DFT-r2SCAN predicts that ScCoPtGa (F-43m) (remark: metallic, and in good metals electrons carry most of the heat) has a bulk modulus divided by modulus of rigidity of 2.37, a speed of longitudinal sound waves of 4.79 km s⁻¹, a transverse sound velocity of 2.49 km s⁻¹, a vm of 2.78 km s⁻¹, a θD of 337 K and a lower limit of lattice thermal conductivity of 0.90 W/m·K.
DFT-r2SCAN predicts that orthorhombic ordered SrGe0.25Si0.75 (Pmm2) (remark: metallic, and in good metals electrons carry most of the heat) has a bulk modulus divided by modulus of rigidity of 1.38, a speed of longitudinal sound waves of 4.88 km s⁻¹, a transverse sound velocity of 2.96 km s⁻¹, a vm of 3.28 km s⁻¹, a θD of 321 K and a lower limit of lattice thermal conductivity of 0.65 W/m·K.
DFT-r2SCAN gives cubic MgHfCoRh (F-43m) (remark: metallic, and in good metals electrons carry most of the heat) a bulk modulus divided by modulus of rigidity of 2.13, a speed of longitudinal sound waves of 4.76 km s⁻¹, a transverse sound velocity of 2.56 km s⁻¹, a vm of 2.86 km s⁻¹, a θD of 343 K and a lower limit of lattice thermal conductivity of 0.89 W/m·K.
DFT-r2SCAN predicts that monoclinic RhPdZn4 (C2/m) (remark: metallic, and in good metals electrons carry most of the heat) has a bulk modulus divided by modulus of rigidity of 3.35, a speed of longitudinal sound waves of 4.65 km s⁻¹, a transverse sound velocity of 2.15 km s⁻¹, a vm of 2.42 km s⁻¹, a θD of 301 K and a lower limit of lattice thermal conductivity of 0.87 W/m·K.